DFT results

When CdHgSSe (space group P2221) (1 + 1 superlattice) is calculated with PET-MAD-S 1.6 (machine-learned potential), the bulk modulus B<sub>0</sub> is 51 GPa. When A15 Nb3Ge (space group Pm-3n) is calculated with LAK (remark: doubtful), the DOS within ~0.4 eV of E<sub>F</sub> is 0.989 states/eV per atom.